Calculated properties

| Formula | Symmetry | Case | Method | Result |
|---|---|---|---|---|
| yttrium arsenate | No. 14 | - | r2SCAN meta-GGA | net magnetization 0.00 μB/atom |
| sodium lead nickel oxide (Na2PbNiO4) | No. 13 | - | r²SCAN+U | average volume per atom 11.9 A^3/atom |
| thallium neodymium oxide (TlNdO3) | No. 148 | - | HSE06+D3 | crystal density 8.80 g cm⁻³; decomposition energy (negative if stable) 105 meV atom⁻¹ |
| Ba9Cd4Sb8Te | No. 55 | temperature: 300 | Boltzmann equation in PET-MAD, on a structure that the potential relaxed and DFT didn't | coherence fraction κC/κL at 300 K (MLIP, BTE) 50.23 %; relative weight of the four-phonon channel in the scattering of phonons that carry heat, from MLIP-based Boltzmann transport at 300 K 17.9 %; thermal-conductivity-weighted median phonon mean free path at 300 K from the BTE with a machine-learning interatomic potential 3.0 nm; 300 K lattice thermal conductivity (LTC) along a from the Peierls–Boltzmann equation using a machine-learned potential 0.30 W m-1 K-1; MLIP-based phonon thermal conductivity in the b direction at 300 K from Boltzmann transport theory 0.27 W m-1 K-1; κL,c(300 K) from MLIP + phonon BTE 0.48 W m-1 K-1 |